Relaxed structures from a DFT study of Mn substituting for Al at the coincidence interface of RuAl(110) with O-terminated α-quartz SiO2(0001)

They can include metastable forms and reference structures, such as a clean host or a free molecule. Learned potentials proposed many of the starting structures, and made any amorphous part.

A periodic cell (Al65MnO72Ru66Si30, net moment 2.3 μB), relaxed in r2SCAN with the first 38 atoms held:
234
Lattice="0 8.4365 0 -14.9137 0 0 -0.4803 -0.4658 24.4985" pbc="T T T"
Si -7.204 1.386 21.048
Si -12.244 1.448 21.085
Si -4.684 5.603 21.059
Si -9.737 5.685 21.062
Si -2.287 1.564 21.209
Si -14.626 5.866 21.15
O -5.94 1.934 21.897
O -3.353 5.96 21.913
O -13.342 0.714 22.037
O -10.944 1.733 22.004
O -10.786 4.905 22.041
O -5.75 5.009 22.131
O -13.321 6.007 22.081
O -8.534 6.11 22.073
O -8.107 0.61 22.187
O -1.005 1.626 22.215
O -3.445 1.168 22.319
O -0.766 5.387 22.341
Al -2.356 5.418 23.339
Al -5.171 1.172 23.378
Al -14.395 1.254 23.397
Ru -10.044 3.383 23.498
Ru -6.549 3.363 23.513
Al -11.093 0.989 23.643
Al -8.234 5.227 23.639
Al -11.251 5.661 23.627
Ru -9.485 7.542 23.556
Ru -12.856 7.611 23.581
Ru -3.693 7.573 23.608
Al -8.305 1.555 23.715
Ru -0.801 3.388 23.709
Al -14.129 5.356 23.68
Ru -6.838 7.683 23.672
Al -2.236 1.227 23.808
Ru -3.743 3.349 23.796
Al -5.337 5.646 23.759
Ru -0.823 7.485 23.801
Ru -12.723 3.238 23.884
Ru -6.245 1.723 1.103
Ru -12.251 1.825 1.054
Ru -3.244 5.917 1.111
Ru -9.248 5.964 1.139
Ru -0.348 6.016 1.143
Ru -9.266 1.731 1.182
Ru -0.25 1.705 1.198
Ru -3.342 1.767 1.183
Al -7.773 3.847 1.161
Al -4.847 3.875 1.242
Ru -12.221 5.913 1.166
Ru -6.306 5.972 1.178
Al -10.744 8.053 1.156
Al -4.763 8.06 1.197
Al -1.744 3.826 1.291
Al -13.839 3.895 1.332
Al -10.629 3.875 1.316
Al -13.652 8.066 1.257
Al -7.784 8.074 1.257
Al -1.868 8.111 1.275
Al -13.693 1.738 3.33
Al -7.744 1.729 3.292
Al -1.798 1.736 3.298
Al -10.765 1.753 3.319
Al -4.82 1.753 3.304
Ru -9.227 3.836 3.343
Ru -3.293 3.845 3.303
Ru -12.24 3.853 3.332
Ru -6.299 3.866 3.283
Al -13.739 5.966 3.313
Al -10.73 5.951 3.314
Al -7.799 5.978 3.304
Al -4.757 5.955 3.265
Al -1.805 5.967 3.309
Ru -12.213 8.062 3.304
Ru -9.273 8.081 3.308
Ru -6.267 8.063 3.316
Ru -3.313 8.077 3.309
Ru -0.3 8.07 3.3
Ru -0.315 3.848 3.377
Ru -0.296 1.748 5.424
Ru -6.276 1.755 5.428
Ru -3.303 1.751 5.396
Al -10.797 3.852 5.415
Al -7.725 3.862 5.409
Al -4.785 3.867 5.364
Al -1.831 3.855 5.433
Ru -6.267 5.977 5.385
Ru -3.284 5.977 5.401
Ru -0.321 5.962 5.434
Al -13.763 8.066 5.396
Al -10.715 8.073 5.416
Al -7.798 8.085 5.412
Al -4.775 8.085 5.424
Al -1.789 8.085 5.386
Ru -12.24 1.712 5.484
Ru -9.261 1.772 5.465
Al -13.689 3.854 5.458
Ru -9.264 5.945 5.454
Ru -12.246 5.98 5.456
Al -7.747 1.734 7.533
Al -4.753 1.761 7.548
Al -1.817 1.77 7.46
Ru -9.244 3.863 7.541
Ru -6.271 3.862 7.533
Ru -3.354 3.878 7.502
Ru -0.319 3.858 7.514
Al -13.774 5.93 7.521
Al -10.784 5.96 7.52
Al -7.74 6.017 7.456
Al -4.761 6.007 7.457
Ru -6.281 8.107 7.501
Ru -3.227 8.09 7.498
Al -10.77 1.745 7.589
Al -13.745 1.778 7.567
Al -1.813 5.977 7.567
Ru -12.285 8.066 7.551
Ru -0.284 8.078 7.584
Ru -12.175 3.834 7.701
Ru -9.335 8.087 7.656
Al -4.719 8.219 9.444
Al -1.867 3.982 9.458
Al -13.948 3.844 9.63
Ru -7.82 3.966 9.568
Ru -6.232 5.983 9.556
Ru -9.22 6.076 9.577
Ru -9.225 1.68 9.683
Ru -0.413 1.73 9.679
Ru -6.255 1.817 9.734
Al -4.759 3.838 9.672
Ru -12.333 5.864 9.669
Al -1.809 8.014 9.681
Ru -13.631 8.053 9.678
Ru -11.014 8.095 9.737
Al -7.56 8.121 9.669
Ru -3.144 1.795 9.758
Ru -10.411 3.891 9.818
Ru -3.425 6.03 9.774
Ru -0.312 5.971 9.795
Ru -12.305 1.803 9.862
Ru -12.227 3.607 11.486
Ru -9.259 7.814 11.486
Al -7.683 2.538 11.607
Al -10.842 5.91 11.623
Al -4.956 6.689 11.626
Al -4.698 1.557 11.71
Al -1.475 2.599 11.736
Al -1.987 5.666 11.731
Mn -7.674 5.777 11.691
Al -14.09 1.095 11.782
Al -10.483 1.797 11.931
Al -13.623 6.278 11.931
O -4.755 -0.064 12.629
O -7.357 4.04 12.731
O -2.265 3.981 12.665
O -14.484 8.005 12.802
O -13.555 4.629 12.856
O -10.48 0.341 13.008
O -14.921 2.363 12.984
O -9.037 2.367 12.954
O -11.986 6.62 12.957
O -6.29 6.566 12.968
O -4.508 2.612 13.093
O -1.82 6.636 13.157
Si -3.463 3.594 13.767
Si -0.831 7.666 13.842
Si -5.758 7.843 13.828
Si -14.07 3.479 13.879
Si -8.385 3.539 13.883
Si -11.27 7.721 13.931
O -6.845 0.49 14.341
O -1.686 0.522 14.344
O -4.184 4.925 14.335
O -9.487 4.581 14.428
O -12.904 2.695 14.724
O -12.37 0.114 14.772
O -14.981 4.307 14.925
O -2.705 2.874 15
O -10.232 7.011 14.963
O -7.557 2.934 15.123
O -15.044 6.998 15.141
O -4.951 7.305 15.12
Si -12.325 1.475 15.642
Si -7.094 1.473 15.63
Si -2.095 1.504 15.57
Si -9.633 5.671 15.633
Si -4.47 5.844 15.637
Si -14.657 5.607 15.837
O -10.798 1.74 16.134
O -13.086 5.669 16.199
O -8.16 5.891 16.256
O -5.714 1.636 16.434
O -0.758 1.862 16.389
O -3.089 6.026 16.444
O -8.29 0.912 16.556
O -3.172 0.86 16.591
O -5.625 5.216 16.591
O -10.619 5.135 16.798
O -13.223 1.218 16.956
O -0.591 5.436 17.188
Si -9.705 1.286 17.261
Si -7.049 5.419 17.347
Si -4.536 1.126 17.413
Si -12.084 5.398 17.436
Si -14.701 1.382 17.571
Si -2.129 5.543 17.641
O -10.151 -0.061 18.034
O -4.958 -0.261 18.105
O -7.473 4.046 18.091
O -2.582 4.085 18.138
O -15.251 -0.005 18.186
O -12.589 4.097 18.25
O -9.557 2.505 18.311
O -12.076 6.663 18.442
O -6.967 6.573 18.471
O -4.339 2.226 18.585
O -14.657 2.5 18.733
O -2.182 6.619 18.845
Si -8.572 3.479 19.15
Si -6.009 7.636 19.206
Si -11.117 7.747 19.169
Si -3.538 3.444 19.257
Si -13.624 3.563 19.372
Si -1.216 7.792 19.378
O -6.882 0.406 19.808
O -11.989 0.508 19.797
O -4.532 4.568 19.825
O -9.356 4.719 19.815
O -14.499 4.769 19.989
O -2.164 0.464 20.055
O -7.921 2.658 20.366
O -10.305 7.034 20.364
O -5.209 6.985 20.428
O -2.625 2.964 20.509
O -15.124 7.246 20.511
O -12.812 2.869 20.568

A periodic cell (Al65MnO72Ru66Si30, net moment 4.1 μB), relaxed in r2SCAN with the first 38 atoms held:
234
Lattice="0 8.4365 0 -14.9137 0 0 -0.4803 -0.4658 24.4985" pbc="T T T"
Si -7.204 1.386 21.048
Si -12.244 1.448 21.085
Si -4.684 5.603 21.059
Si -9.737 5.685 21.062
Si -2.287 1.564 21.209
Si -14.626 5.866 21.15
O -5.94 1.934 21.897
O -3.353 5.96 21.913
O -13.342 0.714 22.037
O -10.944 1.733 22.004
O -10.786 4.905 22.041
O -5.75 5.009 22.131
O -13.321 6.007 22.081
O -8.534 6.11 22.073
O -8.107 0.61 22.187
O -1.005 1.626 22.215
O -3.445 1.168 22.319
O -0.766 5.387 22.341
Al -2.356 5.418 23.339
Al -5.171 1.172 23.378
Al -14.395 1.254 23.397
Ru -10.044 3.383 23.498
Ru -6.549 3.363 23.513
Al -11.093 0.989 23.643
Al -8.234 5.227 23.639
Al -11.251 5.661 23.627
Ru -9.485 7.542 23.556
Ru -12.856 7.611 23.581
Ru -3.693 7.573 23.608
Al -8.305 1.555 23.715
Ru -0.801 3.388 23.709
Al -14.129 5.356 23.68
Ru -6.838 7.683 23.672
Al -2.236 1.227 23.808
Ru -3.743 3.349 23.796
Al -5.337 5.646 23.759
Ru -0.823 7.485 23.801
Ru -12.723 3.238 23.884
Ru -6.241 1.718 1.101
Ru -12.247 1.823 1.052
Ru -3.241 5.911 1.11
Ru -9.245 5.96 1.14
Ru -0.345 6.013 1.146
Ru -9.261 1.728 1.182
Ru -0.248 1.703 1.197
Ru -3.341 1.765 1.182
Al -7.768 3.844 1.165
Al -4.846 3.872 1.247
Ru -12.217 5.908 1.167
Ru -6.303 5.967 1.18
Al -10.74 8.05 1.156
Al -4.76 8.055 1.199
Al -1.739 3.822 1.297
Al -13.836 3.893 1.335
Al -10.623 3.871 1.319
Al -13.649 8.062 1.256
Al -7.78 8.069 1.259
Al -1.863 8.108 1.276
Al -13.691 1.734 3.318
Al -10.758 1.747 3.31
Al -7.732 1.722 3.285
Al -4.816 1.747 3.305
Al -1.792 1.73 3.295
Ru -9.217 3.831 3.349
Ru -3.291 3.839 3.311
Ru -12.231 3.852 3.335
Ru -6.293 3.861 3.292
Al -10.721 5.945 3.316
Al -4.753 5.949 3.272
Al -13.728 5.96 3.319
Al -7.792 5.971 3.31
Al -1.801 5.961 3.313
Ru -12.205 8.056 3.303
Ru -9.266 8.072 3.309
Ru -6.261 8.055 3.32
Ru -3.308 8.07 3.308
Ru -0.291 8.062 3.302
Ru -0.309 3.845 3.382
Ru -6.268 1.74 5.427
Ru -3.294 1.741 5.392
Ru -0.285 1.741 5.419
Ru -9.241 1.757 5.442
Al -10.775 3.842 5.423
Al -1.823 3.849 5.44
Al -7.713 3.852 5.431
Al -4.787 3.855 5.39
Ru -6.262 5.965 5.396
Ru -3.278 5.966 5.408
Ru -0.311 5.956 5.438
Al -13.748 8.057 5.401
Al -10.708 8.069 5.42
Al -7.789 8.068 5.419
Al -4.765 8.072 5.425
Al -1.781 8.076 5.381
Ru -12.239 1.711 5.456
Al -13.678 3.855 5.458
Ru -9.256 5.934 5.465
Ru -12.222 5.978 5.469
Al -1.803 1.762 7.449
Al -10.764 1.737 7.5
Al -7.74 1.715 7.526
Al -4.735 1.747 7.534
Ru -0.3 3.847 7.518
Ru -3.343 3.863 7.515
Al -13.761 5.927 7.514
Al -7.726 5.993 7.487
Al -4.757 5.984 7.462
Ru -6.269 8.088 7.504
Ru -3.206 8.075 7.496
Al -13.723 1.77 7.552
Ru -9.211 3.843 7.577
Ru -6.285 3.84 7.589
Al -10.745 5.952 7.571
Al -1.796 5.961 7.571
Ru -12.276 8.059 7.57
Ru -0.276 8.072 7.583
Ru -12.152 3.851 7.687
Ru -9.326 8.066 7.654
Al -4.7 8.201 9.426
Al -1.846 3.968 9.468
Ru -9.289 1.66 9.595
Al -13.924 3.794 9.634
Ru -9.155 6.032 9.63
Ru -6.211 5.953 9.596
Ru -0.408 1.711 9.656
Ru -12.198 1.799 9.733
Ru -6.215 1.789 9.714
Al -4.737 3.827 9.691
Ru -7.837 3.883 9.68
Ru -12.361 5.844 9.696
Al -1.794 7.985 9.696
Ru -13.651 8.06 9.685
Al -7.552 8.095 9.661
Ru -3.103 1.776 9.762
Ru -10.421 3.874 9.825
Ru -3.402 6.017 9.759
Ru -0.285 5.953 9.795
Ru -11.028 8.038 9.77
Al -7.808 1.861 11.519
Ru -12.238 3.596 11.508
Ru -9.276 7.877 11.465
Al -10.825 5.9 11.636
Al -4.88 6.73 11.607
Al -4.665 1.56 11.702
Al -2 5.648 11.736
Mn -13.854 1.109 11.814
Al -1.403 2.592 11.784
Al -7.577 5.928 11.752
Al -10.496 1.819 11.939
Al -13.623 6.305 12.029
O -4.655 -0.041 12.649
O -2.294 3.974 12.638
O -7.611 4.553 12.812
O -8.927 2.399 12.884
O -13.548 4.642 12.894
O -6.29 6.692 12.884
O -14.483 7.773 12.856
O -14.981 2.43 13.042
O -11.941 6.63 12.958
O -10.446 0.387 13.061
O -4.555 2.647 13.061
O -1.892 6.587 13.19
Si -3.486 3.595 13.747
Si -8.41 3.644 13.817
Si -5.713 7.9 13.814
Si -14.102 3.504 13.916
Si -0.866 7.594 13.865
Si -11.237 7.729 13.945
O -6.804 0.546 14.304
O -1.687 0.503 14.306
O -4.2 4.924 14.329
O -9.645 4.427 14.529
O -12.936 2.692 14.739
O -12.363 0.105 14.772
O -2.724 2.849 14.96
O -7.458 3.013 14.973
O -14.991 4.339 14.973
O -10.218 6.972 14.961
O -4.964 7.297 15.105
O -15.16 7.005 15.243
Si -2.109 1.481 15.534
Si -12.351 1.469 15.644
Si -7.081 1.565 15.566
Si -9.675 5.611 15.646
Si -4.474 5.841 15.634
Si -14.684 5.626 15.901
O -10.836 1.75 16.15
O -13.108 5.72 16.236
O -8.177 5.826 16.22
O -5.723 1.686 16.418
O -0.789 1.851 16.377
O -3.09 6.02 16.44
O -8.306 1.024 16.473
O -3.201 0.849 16.553
O -5.626 5.223 16.595
O -13.256 1.193 16.95
O -10.64 5.165 16.863
Si -9.709 1.312 17.241
Si -7.064 5.409 17.329
O -0.598 5.414 17.259
Si -4.555 1.132 17.388
Si -12.11 5.427 17.472
Si -14.733 1.372 17.561
Si -2.151 5.537 17.656
O -10.12 -0.052 18.019
O -4.998 -0.257 18.067
O -7.469 4.038 18.091
O -2.618 4.079 18.132
O -0.372 -0.011 18.182
O -9.564 2.511 18.315
O -12.621 4.116 18.264
O -6.999 6.578 18.445
O -12.088 6.691 18.475
O -4.341 2.203 18.586
O -14.676 2.491 18.725
O -2.22 6.616 18.86
Si -8.572 3.478 19.15
Si -6.027 7.63 19.184
Si -11.09 7.764 19.164
Si -3.555 3.429 19.259
Si -13.65 3.554 19.375
Si -1.237 7.782 19.38
O -6.886 0.397 19.813
O -11.958 0.528 19.793
O -4.545 4.546 19.841
O -9.353 4.717 19.82
O -14.524 4.752 20.006
O -2.176 0.454 20.067
O -7.92 2.657 20.366
O -10.285 7.041 20.36
O -5.211 6.97 20.395
O -2.624 2.96 20.504
O -15.129 7.24 20.502
O -12.831 2.861 20.569

A periodic cell (Al65MnO72Ru66Si30, net moment 2.1 μB), relaxed in r2SCAN with the first 38 atoms held:
234
Lattice="0 8.4365 0 -14.9137 0 0 -0.4803 -0.4658 24.4985" pbc="T T T"
Si -7.204 1.386 21.048
Si -12.244 1.448 21.085
Si -4.684 5.603 21.059
Si -9.737 5.685 21.062
Si -2.287 1.564 21.209
Si -14.626 5.866 21.15
O -5.94 1.934 21.897
O -3.353 5.96 21.913
O -13.342 0.714 22.037
O -10.944 1.733 22.004
O -10.786 4.905 22.041
O -5.75 5.009 22.131
O -13.321 6.007 22.081
O -8.534 6.11 22.073
O -8.107 0.61 22.187
O -1.005 1.626 22.215
O -3.445 1.168 22.319
O -0.766 5.387 22.341
Al -2.356 5.418 23.339
Al -5.171 1.172 23.378
Al -14.395 1.254 23.397
Ru -10.044 3.383 23.498
Ru -6.549 3.363 23.513
Al -11.093 0.989 23.643
Al -8.234 5.227 23.639
Al -11.251 5.661 23.627
Ru -9.485 7.542 23.556
Ru -12.856 7.611 23.581
Ru -3.693 7.573 23.608
Al -8.305 1.555 23.715
Ru -0.801 3.388 23.709
Al -14.129 5.356 23.68
Ru -6.838 7.683 23.672
Al -2.236 1.227 23.808
Ru -3.743 3.349 23.796
Al -5.337 5.646 23.759
Ru -0.823 7.485 23.801
Ru -12.723 3.238 23.884
Ru -6.245 1.715 1.102
Ru -12.249 1.819 1.053
Ru -3.244 5.907 1.109
Ru -9.248 5.956 1.14
Ru -0.347 6.007 1.144
Ru -9.264 1.723 1.183
Ru -0.25 1.698 1.196
Ru -3.344 1.761 1.18
Al -7.772 3.841 1.164
Al -4.85 3.867 1.246
Ru -12.219 5.902 1.166
Ru -6.305 5.964 1.179
Al -10.743 8.046 1.155
Al -4.763 8.052 1.197
Al -1.742 3.817 1.295
Al -13.838 3.887 1.335
Al -10.625 3.865 1.319
Al -13.65 8.057 1.255
Al -7.783 8.064 1.257
Al -1.868 8.103 1.273
Al -13.693 1.725 3.319
Al -10.763 1.737 3.315
Al -7.74 1.714 3.288
Al -4.822 1.741 3.3
Al -1.798 1.723 3.292
Ru -12.234 3.841 3.337
Ru -3.297 3.833 3.308
Ru -6.301 3.853 3.292
Al -10.726 5.936 3.318
Al -4.76 5.941 3.27
Al -13.732 5.951 3.317
Al -7.797 5.964 3.308
Al -1.806 5.954 3.309
Ru -12.21 8.047 3.302
Ru -6.266 8.048 3.316
Ru -9.271 8.063 3.307
Ru -3.314 8.063 3.306
Ru -0.298 8.055 3.296
Ru -9.222 3.821 3.351
Ru -0.314 3.836 3.379
Ru -6.275 1.731 5.422
Ru -3.304 1.732 5.386
Ru -0.293 1.731 5.412
Al -10.781 3.826 5.432
Al -7.726 3.838 5.436
Al -4.796 3.846 5.383
Al -1.835 3.839 5.433
Ru -0.319 5.943 5.43
Ru -6.272 5.953 5.396
Ru -3.288 5.957 5.403
Al -13.76 8.043 5.386
Al -10.71 8.053 5.413
Al -7.793 8.057 5.411
Al -4.776 8.062 5.423
Al -1.788 8.065 5.377
Ru -12.246 1.692 5.469
Ru -9.254 1.745 5.451
Al -13.683 3.839 5.457
Ru -9.26 5.918 5.467
Ru -12.23 5.958 5.467
Al -1.816 1.749 7.434
Al -10.783 1.711 7.534
Al -7.74 1.701 7.518
Al -4.75 1.737 7.527
Ru -0.319 3.834 7.507
Ru -3.359 3.856 7.507
Al -13.772 5.901 7.512
Al -7.735 5.974 7.494
Al -4.768 5.976 7.461
Ru -12.287 8.028 7.537
Ru -6.282 8.073 7.504
Ru -3.22 8.067 7.489
Al -13.749 1.749 7.558
Ru -9.223 3.819 7.602
Ru -6.292 3.831 7.583
Al -10.752 5.919 7.561
Al -1.808 5.954 7.559
Ru -9.328 8.044 7.638
Ru -0.28 8.056 7.571
Ru -12.171 3.808 7.696
Al -4.71 8.2 9.421
Al -1.863 3.976 9.45
Ru -9.269 1.631 9.574
Al -13.958 3.795 9.616
Ru -6.213 5.947 9.607
Ru -9.171 6.029 9.638
Ru -0.441 1.706 9.671
Ru -6.227 1.779 9.713
Ru -3.126 1.783 9.742
Al -4.751 3.823 9.687
Ru -7.827 3.885 9.693
Ru -12.351 5.829 9.67
Ru -13.623 8.045 9.67
Ru -11.019 8.045 9.71
Al -1.797 7.984 9.668
Al -7.557 8.08 9.673
Ru -12.295 1.793 9.836
Ru -10.424 3.868 9.848
Ru -3.41 6.02 9.763
Ru -0.297 5.953 9.785
Al -7.806 1.854 11.534
Ru -12.303 3.706 11.473
Ru -9.324 7.959 11.48
Al -10.836 5.954 11.605
Al -4.863 6.76 11.613
Al -4.663 1.585 11.692
Al -1.452 2.623 11.734
Al -1.961 5.676 11.72
Al -14.069 1.111 11.758
Al -7.595 6.012 11.765
Mn -10.559 1.883 11.903
Al -13.623 6.354 11.954
O -4.604 0.001 12.662
O -2.252 4.002 12.66
O -14.47 8.018 12.801
O -8.744 2.4 12.945
O -13.585 4.699 12.883
O -7.686 4.726 12.913
O -11.968 6.668 12.926
O -6.27 6.768 12.864
O -14.907 2.394 12.96
O -4.542 2.699 13.032
O -10.335 0.32 13.131
O -1.805 6.656 13.144
Si -3.475 3.629 13.743
Si -0.819 7.677 13.845
Si -5.682 7.953 13.816
Si -14.076 3.508 13.88
Si -8.351 3.671 13.866
Si -11.223 7.704 13.962
O -6.755 0.608 14.309
O -4.179 4.967 14.314
O -1.661 0.538 14.352
O -9.647 4.325 14.616
O -12.906 2.693 14.684
O -12.341 0.106 14.775
O -2.745 2.868 14.967
O -7.353 3.094 15.022
O -14.985 4.301 14.952
O -10.273 6.876 14.981
O -15.03 6.995 15.133
O -4.955 7.324 15.107
Si -12.338 1.481 15.625
Si -2.116 1.518 15.565
Si -7.052 1.614 15.577
Si -4.474 5.866 15.63
Si -9.683 5.548 15.682
Si -14.653 5.611 15.851
O -10.84 1.769 16.161
O -13.084 5.665 16.223
O -8.184 5.819 16.235
O -8.305 1.065 16.444
O -0.809 1.905 16.414
O -3.09 6.039 16.437
O -5.715 1.69 16.465
O -3.197 0.856 16.569
O -5.621 5.238 16.587
O -13.272 1.227 16.915
O -10.624 5.131 16.927
Si -9.7 1.328 17.235
O -0.598 5.455 17.197
Si -7.058 5.41 17.329
Si -4.544 1.134 17.418
Si -12.105 5.418 17.487
Si -14.731 1.39 17.565
Si -2.139 5.552 17.64
O -10.108 -0.04 18.014
O -4.973 -0.259 18.094
O -7.448 4.042 18.105
O -2.592 4.091 18.13
O -0.364 -0.005 18.169
O -9.551 2.518 18.317
O -12.622 4.121 18.295
O -6.99 6.584 18.44
O -12.096 6.714 18.452
O -4.313 2.208 18.608
O -14.666 2.482 18.75
O -2.197 6.619 18.852
Si -8.56 3.483 19.154
Si -6.024 7.63 19.191
Si -11.086 7.773 19.152
Si -3.528 3.443 19.262
Si -13.65 3.555 19.398
Si -1.222 7.79 19.375
O -6.886 0.402 19.809
O -11.954 0.539 19.785
O -4.527 4.558 19.835
O -9.344 4.72 19.824
O -14.539 4.752 20.007
O -2.166 0.459 20.062
O -10.294 7.035 20.349
O -7.919 2.66 20.373
O -5.222 6.972 20.41
O -2.606 2.969 20.511
O -15.117 7.244 20.497
O -12.834 2.869 20.595

A periodic cell (Al65MnO72Ru66Si30, net moment 3.7 μB), relaxed in r2SCAN with the first 38 atoms held:
234
Lattice="0 8.4365 0 -14.9137 0 0 -0.4803 -0.4658 24.4985" pbc="T T T"
Si -7.204 1.386 21.048
Si -12.244 1.448 21.085
Si -4.684 5.603 21.059
Si -9.737 5.685 21.062
Si -2.287 1.564 21.209
Si -14.626 5.866 21.15
O -5.94 1.934 21.897
O -3.353 5.96 21.913
O -13.342 0.714 22.037
O -10.944 1.733 22.004
O -10.786 4.905 22.041
O -5.75 5.009 22.131
O -13.321 6.007 22.081
O -8.534 6.11 22.073
O -8.107 0.61 22.187
O -1.005 1.626 22.215
O -3.445 1.168 22.319
O -0.766 5.387 22.341
Al -2.356 5.418 23.339
Al -5.171 1.172 23.378
Al -14.395 1.254 23.397
Ru -10.044 3.383 23.498
Ru -6.549 3.363 23.513
Al -11.093 0.989 23.643
Al -8.234 5.227 23.639
Al -11.251 5.661 23.627
Ru -9.485 7.542 23.556
Ru -12.856 7.611 23.581
Ru -3.693 7.573 23.608
Al -8.305 1.555 23.715
Ru -0.801 3.388 23.709
Al -14.129 5.356 23.68
Ru -6.838 7.683 23.672
Al -2.236 1.227 23.808
Ru -3.743 3.349 23.796
Al -5.337 5.646 23.759
Ru -0.823 7.485 23.801
Ru -12.723 3.238 23.884
Ru -6.238 1.704 1.103
Ru -12.239 1.81 1.055
Ru -9.241 5.948 1.143
Ru -3.238 5.899 1.109
Ru -0.335 6 1.144
Ru -9.254 1.715 1.186
Ru -3.336 1.748 1.185
Ru -0.241 1.688 1.195
Al -7.761 3.833 1.165
Al -4.841 3.855 1.243
Ru -12.209 5.897 1.168
Ru -6.297 5.954 1.181
Al -10.731 8.04 1.159
Al -4.754 8.043 1.2
Al -1.735 3.808 1.295
Al -13.823 3.878 1.328
Al -10.616 3.856 1.319
Al -13.642 8.048 1.261
Al -7.774 8.054 1.261
Al -1.857 8.093 1.276
Al -13.671 1.707 3.32
Al -10.739 1.721 3.324
Al -7.725 1.696 3.298
Al -4.807 1.72 3.309
Al -1.779 1.706 3.296
Ru -12.212 3.824 3.336
Ru -6.283 3.832 3.291
Ru -3.285 3.813 3.306
Al -13.709 5.936 3.32
Al -10.704 5.921 3.326
Al -7.784 5.948 3.309
Al -4.747 5.924 3.268
Al -1.781 5.933 3.302
Ru -12.189 8.031 3.308
Ru -9.25 8.049 3.318
Ru -6.248 8.031 3.324
Ru -3.297 8.043 3.313
Ru -0.281 8.039 3.307
Ru -9.206 3.806 3.351
Ru -0.286 3.816 3.367
Ru -6.252 1.699 5.445
Ru -3.279 1.703 5.395
Ru -0.261 1.695 5.416
Al -13.656 3.816 5.449
Al -10.751 3.805 5.432
Al -7.702 3.813 5.425
Al -4.784 3.813 5.382
Al -1.781 3.804 5.399
Ru -6.256 5.932 5.39
Ru -3.257 5.925 5.386
Ru -0.289 5.923 5.428
Al -13.724 8.017 5.4
Al -10.68 8.031 5.427
Al -7.758 8.034 5.445
Al -4.75 8.034 5.436
Al -1.778 8.037 5.403
Ru -12.215 1.674 5.473
Ru -9.224 1.718 5.471
Ru -12.195 5.934 5.472
Ru -9.225 5.901 5.484
Al -1.781 1.687 7.439
Ru -3.272 3.8 7.442
Al -4.746 5.917 7.407
Ru -0.274 3.797 7.493
Al -13.732 5.874 7.509
Al -1.776 5.927 7.543
Al -7.677 5.952 7.531
Ru -12.251 8.001 7.545
Ru -3.221 8.024 7.532
Al -13.697 1.723 7.566
Al -10.753 1.684 7.554
Al -7.703 1.66 7.553
Al -4.718 1.683 7.555
Ru -9.193 3.799 7.572
Ru -6.281 3.797 7.575
Al -10.712 5.901 7.585
Ru -6.213 8.036 7.557
Ru -0.249 8.024 7.582
Ru -12.137 3.791 7.696
Ru -9.292 8.015 7.673
Al -1.807 3.924 9.424
Al -4.601 3.681 9.49
Ru -9.242 1.646 9.618
Al -13.902 3.78 9.612
Ru -3.428 5.911 9.634
Al -4.687 8.104 9.628
Ru -0.379 1.673 9.659
Ru -7.844 3.849 9.692
Ru -12.315 5.835 9.68
Ru -6.051 5.82 9.661
Ru -9.115 6.02 9.688
Al -1.781 7.918 9.666
Ru -13.593 8.04 9.669
Al -7.502 8.031 9.663
Ru -3.06 1.69 9.788
Ru -6.188 1.763 9.795
Ru -10.405 3.869 9.822
Ru -0.254 5.921 9.758
Ru -10.985 8.049 9.763
Ru -12.253 1.782 9.896
Ru -12.211 3.664 11.516
Ru -9.254 7.955 11.499
Al -7.811 1.716 11.597
Al -1.926 5.688 11.634
Al -10.82 5.967 11.642
Al -1.477 2.602 11.723
Mn -5.94 3.911 11.661
Al -7.495 6.089 11.75
Al -14.052 1.136 11.768
Al -4.553 1.467 11.766
Al -13.601 6.351 11.937
Al -10.454 1.906 11.96
O -2.242 4.058 12.622
O -14.479 8.042 12.769
O -4.733 0.187 12.916
O -14.917 2.417 12.943
O -8.866 2.564 12.88
O -4.603 2.936 12.862
O -13.556 4.716 12.875
O -7.355 4.673 12.916
O -11.96 6.733 12.936
O -7.062 7.277 12.946
O -1.839 6.706 13.029
O -10.435 0.502 13.099
Si -3.472 3.737 13.696
Si -8.352 3.788 13.832
Si -0.859 7.7 13.774
Si -5.948 8.069 13.785
Si -14.1 3.544 13.859
Si -11.265 7.834 13.934
O -1.688 0.557 14.308
O -4.207 5.016 14.318
O -6.824 0.87 14.395
O -9.607 4.663 14.368
O -12.42 0.189 14.736
O -12.945 2.767 14.715
O -2.828 2.84 14.857
O -15.055 4.325 14.901
O -10.284 7.097 14.996
O -7.554 3.221 15.118
O -15.101 7.008 15.068
O -5.328 7.247 15.054
Si -2.21 1.508 15.513
Si -12.413 1.53 15.636
Si -9.717 5.719 15.613
Si -4.639 5.91 15.607
Si -7.142 1.759 15.687
Si -14.753 5.635 15.813
O -10.919 1.797 16.198
O -13.201 5.705 16.235
O -8.258 5.905 16.272
O -0.95 1.916 16.43
O -3.271 6.15 16.449
O -3.344 0.866 16.467
O -8.369 1.154 16.547
O -5.814 1.871 16.588
O -5.714 5.175 16.58
O -10.718 5.145 16.748
O -13.381 1.244 16.888
O -0.752 5.494 17.118
Si -9.791 1.352 17.288
Si -7.135 5.4 17.333
Si -4.624 1.168 17.413
Si -12.158 5.41 17.431
Si -14.833 1.41 17.554
Si -2.281 5.604 17.598
O -5.077 -0.247 18.029
O -10.165 -0.051 18.011
O -7.564 4.013 18.055
O -2.703 4.127 18.074
O -0.433 0.004 18.16
O -12.647 4.094 18.232
O -9.685 2.514 18.406
O -7.017 6.528 18.488
O -12.093 6.663 18.45
O -4.274 2.149 18.651
O -14.721 2.504 18.736
O -2.264 6.627 18.851
Si -8.619 3.465 19.163
Si -6.051 7.613 19.182
Si -11.117 7.746 19.16
Si -3.535 3.433 19.262
Si -13.661 3.549 19.366
Si -1.264 7.776 19.374
O -6.902 0.378 19.827
O -11.985 0.506 19.799
O -9.361 4.723 19.826
O -4.545 4.518 19.868
O -14.515 4.759 19.998
O -2.19 0.438 20.086
O -7.917 2.654 20.357
O -10.301 7.034 20.355
O -5.191 6.967 20.372
O -2.567 2.97 20.485
O -15.136 7.227 20.476
O -12.831 2.854 20.551
